* regular As-As bond near the Al<sub>2</sub>O<sub>3</sub>/As-terminated In<sub>0.5</sub>Ga<sub>0.5</sub>As(001) interface, 1.2 Å into the In0.5Ga0.5As from interface 1, the upper As-terminated (001) face of In0.5Ga0.5As against Al2O3, at a site bonded to 1 As + 1 Ga + 1 In: HISS (remark: one site in one model; the same calculation in HSE06 missed its lab check) effective correlation energy U (negative for negative-U behavior), charge state +1 0.25 eV
* O-site N in amorphous In-Ga mixed oxide ([In]:[Ga] = 3:1), at an O site originally bonded to Ga at 1.84 Å, Ga at 1.88 Å, In at 2.18 Å: HSE06 (relaxed in HSE06) (remark: a learned potential made the glass; not checked against measurements, and a related check on crystals missed; one site in one model) correlation energy U including structural relaxation -0.30 eV
* N vacancy close to the GaN(0001)/Al<sub>2</sub>O<sub>3</sub> interface, 1.5 Å into the GaN from interface 1, the Ga face, (0001), of GaN against Al2O3, at a site bonded to 4 Ga: HSE (remark: one site in one model; the defect moves or rebonds away from this site; includes a wider rearrangement of the stack; this method missed its lab check) effective correlation energy U (negative for negative-U behavior), charge state +1 2.98 eV, effective correlation energy U (negative for negative-U behavior), charge state 0 -1.17 eV
* N on O's site in amorphous In-Zn oxide (In:Zn = 1:3), mean over sites: HSE06 (relaxed in HSE06) (remark: a learned potential made the glass; not checked against measurements, and a related check on crystals missed) correlation energy U including structural relaxation -0.17 eV
* interstitial H near the interface of fully strained Si<sub>0.5</sub>Ge<sub>0.5</sub> on Si(001), 4.2 Å into the Si0.5Ge0.5 from interface 1, bonded to 2 Si at charge +1, bonded to 1 Si at charge -1: HSE (remark: one site in one model; this method missed its lab check) effective correlation energy U (negative for negative-U behavior), charge state 0 -0.41 eV
* an O vacancy near the interface of amorphous Al2O3 on amorphous InGaZnO4, 2.4 Å into the amorphous InGaZnO4 from interface 1, at a site bonded to 2 Ga + 1 Zn: HSE (remark: one site in one model; a nearby site is lower; a lower state of another sort isn't counted; not converged with the cell's size; a lower structure may be missing; this method missed its lab check) effective correlation energy U (negative for negative-U behavior), charge state +1 -0.61 eV
* interstitial O in amorphous InGaZnO4 (cooled at 270 K/ps), at a site where it rests at charge 0 as a peroxide ion, with O bonded to Zn at 1.91 Å, Ga at 2.05 Å, and O bonded to Ga at 1.98 Å, Zn at 1.99 Å: HSE (remark: a learned potential made the glass; not checked against measurements, and a related check on crystals missed; a single hole may be bound too weakly; one site in one model) correlation energy U including structural relaxation 0.00 eV
* interstitial oxygen in amorphous indium gallium zinc oxide (In:Ga:Zn = 1:1:2), at a site where it rests at charge 0 as a peroxide ion, with O bonded to Ga at 2.13 Å, Zn at 2.16 Å, In at 2.22 Å, and O bonded to Ga at 1.91 Å, Zn at 2.10 Å, Zn at 2.11 Å: HSE06 (relaxed in HSE06) (remark: a learned potential made the glass; not checked against measurements, and a related check on crystals missed; one site in one model; includes a lasting rearrangement of the glass) correlation energy U including structural relaxation -0.57 eV
* O<sub>2</sub>_i molecule in a-In-Ga-Zn-O at an In:Ga:Zn atomic ratio of 4:1:1, mean over sites beside voids: HSE (remark: a learned potential made the glass; not checked against measurements, and a related check on crystals missed) correlation energy U including structural relaxation 0.21 eV
* interstitial O in amorphous Ga-Zn oxide (Ga:Zn = 1:5), at a site where it rests at charge 0 as a peroxide ion, with O bonded to Zn at 1.93 Å, Zn at 1.95 Å, and O bonded to Zn at 1.95 Å, Ga at 1.98 Å: HSE (remark: a learned potential made the glass; not checked against measurements, and a related check on crystals missed; a single hole may be bound too weakly; one site in one model) correlation energy U including structural relaxation -1.16 eV
* O-site N in amorphous In-Zn mixed oxide ([In]:[Zn] = 1:2), at an O site originally bonded to Zn at 1.96 Å, In at 2.22 Å, In at 2.23 Å, In at 2.26 Å: HSE06 (relaxed in HSE06) (remark: a learned potential made the glass; not checked against measurements, and a related check on crystals missed; one site in one model) correlation energy U including structural relaxation -0.05 eV
* O vacancy near the interface of HfO<sub>2</sub> on SiO<sub>2</sub> on Si(001), 1.3 Å into the amorphous SiO2 from interface 4, the lower (001) face of Si against SiO2, at a site bonded to 2 Si: HSE (remark: one site in one model; this method missed its lab check) effective correlation energy U (negative for negative-U behavior), charge state +1 -1.20 eV